Simulation summary

We ran DFT-PBEsol on Ir2PdPtSi4 (Pm, no. 6) (remark: doubtful: it includes the strain energy of another functional's geometry) and found that its formation energy is -0.73 eV/atom.
We ran MACE-MPA-0 (machine-learned potential) on AgGaMnPt (F-43m, no. 216) and found that its formation energy is -0.25 eV/atom.
We ran PET-OMat-S (machine-learned potential) on C4CrMoW2 (Cm, no. 8) and found that its formation energy is -0.11 eV/atom.
We ran DFT-PBE on Hf4Si6Ta5Zr (P3, no. 143) (remark: doubtful: it includes the strain energy of another functional's geometry) and found that its formation energy is -0.59 eV/atom.
When Co2FeMnNi4 (Pmm2, no. 25) is calculated with DFT-r2SCAN (remark: doubtful: it includes the strain energy of another functional's geometry), the formation energy is -0.11 eV/atom.
We ran DFT-PBE on tetragonal BaTiO3 (P4mm) and found that its formation energy is -3.07 eV/atom. As measured, BaTiO3 (P4mm) has a formation enthalpy of -1659.8 kJ/mol (298 K).
We ran DFT-PBE on LiNaNbO6Ta (R3, no. 146) (remark: doubtful: it includes the strain energy of another functional's geometry) and found that its formation energy is -2.61 eV/atom.
When GdLiO2 (I41/amd, no. 141) is calculated with SevenNet-0+D3(BJ) (machine-learned potential) (remark: doubtful: it relaxed to a cell whose proportions differ from the given one's by over 8%), the formation energy is -2.94 eV/atom.
When Rb2PbClF6 (Fm-3m) is calculated with PET-MAD-S 1.6 (machine-learned potential), the formation energy is -2.13 eV/atom.
We ran DFT-PBEsol on IrV2RuO6 (R3) and found that its formation energy is -1.52 eV/atom.
We ran PET-MAD-S 1.6 (machine-learned potential) on CuNaS4Y2 (Cmcm, no. 63) and found that its formation energy is -1.91 eV/atom.
When LiS3Sb (R3c, no. 161) is calculated with PET-OMAD-S+D3(BJ) (machine-learned potential), the formation energy is -0.53 eV/atom.
When InO2Ta (P-6m2, no. 187) is calculated with DFT-PBE, the formation energy is -1.84 eV/atom.
We ran DFT-PBEsol on Ga2InO6Y (R32, no. 155) and found that its formation energy is -2.24 eV/atom.
We ran DFT-PBE on MgTe2Zn (P3m1, no. 156) and found that its formation energy is -0.65 eV/atom.
When Ag7Li (Fm-3m, no. 225) is calculated with DFT (LDA), the formation energy is -0.08 eV/atom.
We ran TPSS on hafnium silicate (HfSiO4) (R-3m, no. 166) (remark: doubtful: it includes the strain energy of another functional's geometry) and found that its formation energy is -2.54 eV/atom. Measurements on HfSiO4 (hafnon (zircon structure), I41/amd) find a formation enthalpy of -2050.6 kJ/mol (298 K, drop solution calorimetry).
We ran PET-OMat-S (machine-learned potential) on S4SeTeZn6 (P3m1, no. 156) and found that its formation energy is -0.70 eV/atom.
We ran PBE+D3(BJ) on Mo3ReS5Se3 (P3m1, no. 156) and found that its formation energy is -0.73 eV/atom.
When Hf2O6PbSr (P4/mmm, no. 123) is calculated with DFT-r2SCAN, the formation energy is -3.28 eV/atom.
We ran BLYP on BaAl2TiO6 (P4/mmm) (remark: doubtful: it includes the strain energy of another functional's geometry) and found that its formation energy is -2.84 eV/atom.
We ran MACE-MPA-0 (machine-learned potential) on AsBInP (R3m, no. 160) and found that its formation energy is 0.13 eV/atom.
When cobalt niobate (CoNb2O6) (P42/mnm, no. 136) is calculated with rSCAN (remark: doubtful: it includes the strain energy of another functional's geometry), the formation energy is -2.43 eV/atom.
When B7InN8 (Cmm2, no. 35) is calculated with SevenNet-0 (machine-learned potential) (remark: doubtful: it includes the strain energy of another functional's geometry), the formation energy is -0.79 eV/atom.
We ran DFT-PBE on AgGe2Y2 (P4/mbm, no. 127) and found that its formation energy is -0.74 eV/atom.
When CoRuSi4 (R-3m, no. 166) is calculated with DFT-PBE, the formation energy is -0.30 eV/atom.
When PtSi4Ti3 (P21/m, no. 11) is calculated with PET-MAD-S 1.6 (machine-learned potential), the formation energy is -0.63 eV/atom.
When Ag2Au4NiPt (P4/mmm, no. 123) is calculated with DFT-PBEsol, the formation energy is 0.05 eV/atom.
When GePb2Sn (R3m, no. 160) is calculated with SCAN (remark: doubtful: it includes the strain energy of another functional's geometry), the formation energy is 0.15 eV/atom.
We ran MACE-MPA-0 (machine-learned potential) on O6Pb2ScTa (Amm2, no. 38) and found that its formation energy is -2.51 eV/atom.
When Ge2Ni3PtSi2 (P4mm, no. 99) is calculated with rVV10 (remark: doubtful: it includes the strain energy of another functional's geometry), the formation energy is -0.24 eV/atom.
We ran DFT-PBEsol on Sb4O4SeTe (C2/m) (remark: doubtful: it includes the strain energy of another functional's geometry) and found that its formation energy is -0.80 eV/atom.